Simulation summary

Compound, System, Functional, Remark, Result
O diffusion into the Ru(10-11) surface, "most weakly bound O adatom at a coverage of 10.6 atoms/nm² (7 per cell), the rest remaining adsorbed, from its most stable surface site to its most stable subsurface site within 2.15 Å of the surface", r2SCAN+rVV10 + harmonic transition-state theory on rescaled rev-vdW-DF2 geometries and vibrations, not checked against measurements, log10 of the rate constant in s⁻¹ (200 °C) -15.2; log10 of the rate constant in s⁻¹ (300 °C) -10.4; log10 of the rate constant in s⁻¹ (400 °C) -7.0
a-InGaZnO4, "reaction Zn-O + CH3OH → Zn-OCH3 + H-O of one molecule with one Zn-O bond, for one 1.99 Å bond taken as typical, with O (coordinated to 3 Zn and 1 Ga, at 101°, 105° and 132° to the bond) displaced from the attacked Zn (5-fold coordinated by O)", transition-state theory on r2SCAN+rVV10, not checked against measurements; a learned potential made the glass; other bonds change too; may be several orders of magnitude too high; the search is unsure in glasses with a metal; a higher saddle may lie on the way; no tunnelling or back reaction, "log10 of the rate constant in s⁻¹ (once the molecule is beside the bond, 25 °C) 7.3; log10 of the rate per bond in s⁻¹ (in equilibrium with the gas at 1 bar, 25 °C) -60.2"
outward diffusion of O at the Rh(111) surface, "the most weakly bound atom of an adsorbed layer of 14.2 O atoms/nm² (8 per cell), with the others left on the surface, from its most stable site 2.15 to 4.3 Å deep to that up to 2.15 Å deep", BEEF-vdW + harmonic transition-state theory on rescaled rev-vdW-DF2 geometries and vibrations, not checked against measurements, log10 of the rate constant in s⁻¹ (200 °C) 1.2; log10 of the rate constant in s⁻¹ (300 °C) 3.3; log10 of the rate constant in s⁻¹ (400 °C) 4.8
H penetration into Ti5Si3(0001) (Si/Ti termination), "deeper penetration, 0–2.15 Å → 2.15–4.3 Å, of the weakest-bound H from a 10.4 nm⁻² layer (5 per cell), most stable site to most stable site, other adatoms kept on the surface, no tunneling correction", BEEF-vdW + harmonic transition-state theory on rescaled rev-vdW-DF2 geometries and vibrations, not checked against measurements, log10 of the rate constant in s⁻¹ (200 °C) 8.9; log10 of the rate constant in s⁻¹ (300 °C) 9.7; log10 of the rate constant in s⁻¹ (400 °C) 10.1